DFT results

ZnInGaO4 (R3m, no. 160), point defect As(In), ordered approximant, zero net defect charge / DFT-r2SCAN / As displacement from the ideal lattice site 0.19 Å
the reaction IrF3* → IrF2* + F* on Si-terminated IrSi(011) (axes b < a < c) / optB88-vdW//rev-vdW-DF2 (remark: this method puts whole depositions too far uphill) / ΔE of reaction with adsorbates at infinite separation -0.93 eV
N(CH3)2* + NH3* → HN(CH3)2* + NH2* step on the (100) surface of TiN with mixed N/Ti termination / harmonic transition-state theory on optB88-vdW//rev-vdW-DF2 (remark: the same calculation in rev-vdW-DF2 missed its lab check on barriers; a lower minimum lies just before the saddle) / log10(kf/s⁻¹) at 200 °C, per site at unit coverages 11.0 / log10(kf/s⁻¹) at 300 °C, per site at unit coverages 11.3 / log10(kf/s⁻¹) at 400 °C, per site at unit coverages 11.6
clean molybdenum (110) surface, reaction [C5H4N]* + Mo(NtBu)2(NMe2)2 → NMe2* + [C5H4N]Mo(NtBu)2(NMe2)* (Mo(NtBu)2(NMe2)2 = bis(tert-butylimido)bis(dimethylamido)molybdenum) at a full inhibitor layer of pyridine (bound by pyridine → C5H4N* + ½ H2; 4.6 per nm²), less one molecule per cell,, simulation cell cross-section 1.54 nm² / rev-vdW-DF2//r²SCAN+rVV10 (remark: not checked against measurements) / reaction energy with the products still adsorbed, referenced to the separated reactants 1.29 eV
a 2-atom Ru cluster on bare NiAl(110), lowest form found, unreacted with the surface / RPBE (remark: the same calculation in r2SCAN+rVV10 missed its lab check) / −E_form per atom of the adsorbed cluster, relative to isolated adatoms (positive = stable) 0.36 eV / E_(N−1) + E1 − EN (adsorbed clusters and isolated adatom) 0.72 eV / E_f/atom, referenced to the bulk metal 1.72 eV / average energy per atom needed to remove all atoms of the cluster from the surface to vacuum as free atoms 4.26 eV
NaTl (Cmcm), r2SCAN structure, axes c < b < a / DFT-r2SCAN / vF (Fermi-surface average) 8.21 ×10⁵ m/s
bare C54-TiSi2(001), C atom (bonded to H and 2 C, and to Si of the surface) of intact adsorbed pyrrole, coverage 0.64 per nm² / RPBE ΔSCF on r²SCAN+rVV10 geometries (remark: not checked against measurements; the thin slab distorts; the surface is metastable, as it has a lower form) / core-level C 1s binding-energy shift (relative to C bonded to H and 2 C in gaseous pyrrole, after adding the adsorbate-free surface's work function) -1.55 eV
hydroxylated monoclinic HfO2(001) with a bridging OH coverage of 7.6 per nm², in which 1.9 OH per nm² have been replaced by F, reaction OH(surface) + 1/2 F2(g) → F(surface) + 1/2 O2(g) + 1/2 H2(g), 1.05 nm^2 surface supercell / HSE06//r²SCAN+rVV10 (remark: not checked against measurements) / cumulative average reaction energy up to this coverage, starting from zero -0.77 eV
V grown pseudomorphically on Zn(0001) / DFT-PBEsol (remark: the same calculation in r2SCAN+rVV10 missed its lab check on wetting) / energy per atom to add ML 1, referenced to strain-free bulk metal (negative if wetting) 1.14 eV / incremental formation energy per atom of layer 2 vs. unstrained bulk metal -0.02 eV / incremental formation energy per atom of layer 3 vs. unstrained bulk metal 0.13 eV / excess surface energy of the monolayer-covered substrate over the bare substrate, bulk-metal reference 3.13 J/m2 / energy per film atom to move the first monolayer from on top of the substrate to just below its top layer -0.60 eV
wurtzite GaN with Ca on 33.3% of the cation sites and Nb on 16.7% of the cation sites, stress-free, one quasi-random Ga24Ca16Nb8N48 cell, single domain / r²SCAN+rVV10 (remark: this method missed its lab check; uncertain, as one strain is very soft) / 31 component of the piezoelectric strain tensor d -8.8 pm/V / 15 component of the piezoelectric strain tensor d -6.9 pm/V
first intermediate in the aqueous cleavage of the Si-N bond of Si(OSiH3)2(NH2)-NHSiH3 (a cluster model of silicon oxynitride) by HF with H3O⁺, 3 further explicit waters, etchant at 1 mol/L, its parts already together, associative path; at this point: adduct / ωB97M-V/SMD//B3LYP-D4 / Wiberg bond index of the Si–N bond to the leaving group 0.74 / IAO-derived charge of the silicon center 1.84 e / intrinsic atomic orbital (IAO) charge of the departing nitrogen -1.17 e / WBI of the newly formed Si–F bond 0.45
amorphous InGaZnO_x (In/Ga/Zn molar ratio 1/3/6), O atom (bonded to 3 Zn; 2.57 Å from the defect) at interstitial H (charge -1; as a hydroxyl; nearest metals Zn at 2.4 Å, Zn at 2.4 Å, In at 2.6 Å, Zn at 2.7 Å and Zn at 2.7 Å) / DFT-r2SCAN (remark: such values missed their lab check; a learned potential made the glass; metals trap two of the electrons, and in HSE06 such forms are almost never as stable as charge +1) / nuclear quadrupole coupling constant C_Q of ¹⁷O 3.86 MHz / EFG asymmetry parameter η 0.71
amorphous In-Ga-O with In:Ga = 3:1, O atom (bonded to 4 In at 2.13 to 2.40 Å), undefected host, quenched structure no. 3 / HSE06 on r²SCAN geometries (remark: such values missed their lab check; a learned potential made the glass) / nuclear quadrupole coupling constant C_Q of ¹⁷O -2.05 MHz
wurtzite GaN with Mg on 12.5% of the cation sites and compensating vacancies on 4.17% of the N sites, σ = 0, single SQS configuration, Ga42Mg6N46 / r²SCAN+rVV10 (remark: not checked against measurements) / open-circuit longitudinal sound velocity along the c axis 7.73 km s⁻¹
dissociative electron capture by gaseous ZrOI to give ZrO⁻ and atomic iodine / CCSD(T)//ωB97X-D3(BJ) (remark: not checked against measurements; some of this molecule's thresholds have a large triples correction) / thermochemical threshold at 0 K 2.07 eV
gas-phase adduct of Al(CH3)3 with HCOOH preceding protonolysis to Al(HCOO)(CH3)2 and CH4, calculated as a singlet / ωB97X-D3(BJ) / Al-C internuclear distance for the bond broken in going from reactants to products 2.01 Å / Mayer bond index of the Al-C bond that the reaction cleaves 0.90 / H-O internuclear distance for the bond broken in going from reactants to products 1.00 Å / Mayer bond index of the H-O bond that the reaction cleaves 0.86 / distance between the Al and O atoms that become bonded in the reaction 2.00 Å / MBO(Al–O) for the bond formed during the reaction 0.45
aqueous oxidation of the Si-Si bond of SiH2-SiH2 in the ring SiH2(SiH2)4 (a cluster model of amorphous silicon) by HO2⁻, 3 additional explicit water molecules, 1 M etchant, stepwise oxidation / ωB97M-V/SMD//B3LYP-D4 (remark: this method missed its lab check) / E_elec(RC) rel. to isolated reactants -43.4 kJ mol⁻¹ / electronic energy of the Si–O bond-forming first transition state with respect to the separated reactants -33.8 kJ mol⁻¹ / electronic energy of the intermediate adduct with respect to the isolated reactants -47.0 kJ mol⁻¹ / electronic energy of the second transition state relative to the separated reactants (Si-O forms, Si-Si breaks, O-O breaks and H transfer) -1.3 kJ/mol / electronic energy of the product complex relative to the isolated reactants -554.8 kJ mol⁻¹
clean copper (111) surface, H2O adsorbed on a full inhibitor layer of 2,2,6,6-tetramethyl-3,5-heptanedione (enol) (bound by Hthd → C11H19O2* + ½ H2; 1.3 per nm²), simulation cell cross-section 1.48 nm² / r²SCAN+rVV10 (remark: includes a rearrangement of the surface) / shortest distance from the molecule's O to the surface's Cu 2.12 Å / shortest distance from the molecule's H to the surface's O 1.70 Å / Bader charge of the adsorbate 0.03 e
reaction Ru(CH2CHCHCH2)(PhEt)* + O* → Ru(cyclo[C(CH2CH2)CHCHCHCHCH])(CH2CHCHCH2)* + OH* on Ru(10-15), PhEt: ethylbenzene / RPBE//rev-vdW-DF2 (remark: only an estimate, as no saddle converged; further bonds break past the saddle) / ETS − EIS, with the reactants adsorbed separately as the initial state 2.14 eV
formation of F* and P* from PF* on the Si-terminated PtSi(011) slab (bulk lattice parameters b < a < c) / harmonic transition-state theory on rev-vdW-DF2 (remark: this method missed its lab check on barriers) / log10(kf/s⁻¹) at 200 °C 8.9 / log10(kf/s⁻¹) at 300 °C 9.5 / log10(kf/s⁻¹) at 400 °C 9.9 / log10 of the reverse reaction rate per site in s⁻¹ at unit coverages and 300 °C -1.5
amorphous In-Ga-O with In:Ga = 1:2, metal atom (of those within 4 Å) whose 1s level changes most at interstitial H (charge +1) / r²SCAN ΔSCF (remark: not checked against measurements; a learned potential made the glass; some sites include a lasting rearrangement of the glass) / 1-standard-deviation spread of the Ga 2p XPS chemical shift over the 7 sites at which that atom is gallium 0.24 eV
H interstitial in an amorphous In-Zn mixed oxide (In:Zn = 1:2 by moles of metal), number of atoms: 156, sample index: 5, Fermi level: CBM, reference: ½H2 / DFT-r2SCAN (remark: a learned potential made the glass; the activation energy is too high, to judge by measurements) / combined formation (lowest) and long-range migration energy, E_f + Eb, in the +1 charge state -0.11 eV
monoclinic (P21/c) HfO2 with Lu on 3.12% of the cation sites and Ta on 3.12% of the cation sites, stress-free, one quasi-random Hf30LuTaO64 cell / HSE06 on r²SCAN+rVV10 geometries (remark: not checked against measurements) / relative energy with respect to the ferroelectric Pca2_1 phase -66.9 meV per formula unit
gas-phase reaction Al(CH3CH(CH2)CH3)2(hfac) → AlH(CH3CH(CH2)CH3)(hfac) + CH3C(CH2)CH3, hfac: hexafluoroacetylacetonate / r²SCAN-D4//PBE0-D3(BJ) (remark: the same calculation in ωB97M-V missed its lab check on main-group barriers) / ΔH‡ at 298 K for one step 167.1 kJ mol⁻¹
gas-phase reaction Rh(Me-amd)(CO)2 + H2 → RhH(CO)2 + HMe-amd, Me-amd: N,N'-dimethylacetamidinato / PBE0-D3(BJ) (remark: not checked against measurements; the saddle lies below the separated products; a lower saddle may have been missed; oxidative addition wasn't searched) / HTS − ΣH(separated reactants) at 298 K, one step 68.5 kJ mol⁻¹ / ΔS_act at 298 K, 1 bar (one step, reactants at infinite separation) -126 J/(mol K)
otherwise H-covered Si(111), reaction AsH3(g) → AsH2* + H* (dissociative adsorption) at two neighbouring top atoms (bare Si and bare Si), 1.15 nm² cell / rev-vdW-DF2//r²SCAN+rVV10 (remark: not checked against measurements) / adsorption energy of the reactant before it reacts (negative values mean binding) -0.84 eV / energy of reaction, from isolated reactants to product -2.75 eV
the gas-phase reaction HfCpCl3 + SiH3OH → Hf(OSiH3)CpCl2 + HCl, second reactant: a molecular model of a lone silanol, in its smallest model; surface modeled: silica / PW6B95-D3(BJ)//ωB97X-D3(BJ) (remark: not checked against measurements) / enthalpy change from reactants to products at 298 K -0.2 kJ mol⁻¹
single-silanol-terminated (101) surface of α-cristobalite SiO2 with a hydroxyl density of 4.9 nm⁻², etch step (*O)2SiF2 + FNO(g) → (*O)SiF3 + *ONO (FNO breaking the Si-O back bond; once the site has reacted with 1 HF), supercell cross-section 1.63 nm² / HSE06-D3(BJ)//r²SCAN+rVV10 (remark: not checked against measurements) / ΔE_ads prior to reaction (< 0 when bound) -0.41 eV / ΔE_rxn from isolated reactants to product -0.05 eV / ΔEr for the best of the sites examined (separated reactants to product) -0.22 eV
missing oxygen atom in amorphous In-Ga-Zn oxide with In, Ga and Zn in the atomic ratio 4:1:1, independent structural model 2 with 174 atoms / DFT-r2SCAN (remark: a learned potential made the glass; not checked against measurements; the highest saddle's energy is only estimated; corrected for the glass's own relaxation) / long-range diffusion barrier relative to the most stable site, q = +2 1.50 eV
o-Hf0.5Zr0.5O2(100) on a-Al2O3, Hf atom (bonded to 7 O at 2.07 to 2.29 Å; 1.0 Å into the orthorhombic Hf0.5Zr0.5O2 from the interface) in a stack / r²SCAN ΔSCF on HSE06 geometries (remark: atoms' shifts narrowly missed their lab check; one small model of the interface; the alloy is an ordered stand-in; the frozen core made Hf's shifts 21% too large in test molecules) / Hf 4f CLS (ref. mean BE inside o-Hf0.5Zr0.5O2) 0.21 eV
gaseous SnCl4(NHMe2), name: tetrachloro(dimethylamine)tin / ωB97X-D3(BJ) / Sn Hirshfeld charge 0.52 e / minimum Hirshfeld atomic charge q(Cl) -0.22 e / maximum Hirshfeld partial charge among the Cl atoms -0.19 e / Hirshfeld charge on the dimethylamine ligand 0.26 e
surface reaction Ta(NH2)F3* → TaF3* + NH2* on the N termination of ε-phase TaN(10-11) / rev-vdW-DF2 (remark: this method missed its lab check) / activation barrier relative to the adsorbed reactant 0.69 eV